DFT results

HSE06 run on m-hafnium oxide, Zr–Cu complex (Zr(Hf)–Cu(i)), charge +2, spin 1/2, about C1 symmetry, nucleus: O with 1 Cu at 1.91 Å and 3 Hf at 2.15 to 2.21 Å, 1.91 Å from the atom with the most spin finished: Np↑ − Np↓ in the atom's PAW sphere = 0.077 electrons